Calculated properties

Compound & Symmetry & Case & Method & Remark & Result \\
\hline
rutile GeO2 & P42/mnm & Os on Ge's site, net spin 2 μB at charge 0 and 1 μB at charge -1 & HISS & such barriers missed their lab check, and real ones can be far lower & ΔE$_b$ for electron capture, q = 0 (classical, from potential energy curves along the configuration coordinate) 0.00 eV; Marcus barrier for electron capture in charge state 0 0.00 eV \\
α-Al2O3 & R-3c & In on Al's site, net spin 1 μB at charge -1 and 0 μB at charge -2 & HSE06 & one charge is never the lowest (negative U); such barriers missed their lab check, and real ones can be far lower & ΔE$_b$ for electron capture, q = -1 (classical, from potential energy curves along the configuration coordinate) 0.07 eV; Marcus barrier for electron capture in charge state -1 0.07 eV \\
cubic Y$_2$O$_3$ & - & N on the O site, net spin 1 μB at charge 0 and 0 μB at charge -1 & r²SCAN & the host also self-traps holes; such barriers missed their lab check, and real ones can be far lower & classical barrier to hole trapping by the defect in charge state -1, from configuration-coordinate curves 0.18 eV; Marcus barrier height for hole trapping at the defect with charge -1 0.13 eV \\
HfO2 & Pca21 & N on O's site, on the O site with 3 Hf neighbours at a mean 2.10 Å, net spin 1 μB at charge +2 and 0 μB at charge +1, in a metastable form at charge +1 & DD-r²SCAN & such barriers missed their lab check, and real ones can be far lower & ΔE$_b$ for electron capture, q = +2 (classical, from potential energy curves along the configuration coordinate) 2.30 eV; Marcus barrier for electron capture in charge state +2 1.82 eV; classical barrier to hole trapping by the defect in charge state +1, from configuration-coordinate curves 0.33 eV; Marcus barrier height for hole trapping at the defect with charge +1 0.31 eV \\